DFT results

r2SCAN run on orthorhombic La3AsS6 (space group Cmc2_1, no. 36) finished: powder SHG coefficient = 28.8 pm/V, largest nonlinear optical coefficient d with fundamental and second harmonic polarised in the same direction = 66.5 pm/V, nonlinear optical Miller delta δ_M = 0.213 pm/V
r2SCAN and HSE06 run on double perovskite Eu2HoTaO6 finished: ν of the strongest IR band = 258 cm-1, maximum IR mode intensity = 1786 km/mol, total integrated IR intensity = 10703 km/mol, highest infrared-active longitudinal optical mode frequency = 676 cm-1
r2SCAN and r2SCAN+rVV10 run on Bi3SbSe6 (space group P21/m) finished: highest infrared-active longitudinal optical mode frequency = 209 cm-1
HSE06 + SOC run on orthorhombic GeB4O7 (space group Pmn2_1, no. 31), hole transport finished: (S²σ/τ)_max at T = 300 K subject to abs(S) ≥ 100 μV/K = 7.2 ×10¹⁰ W/(m K² s)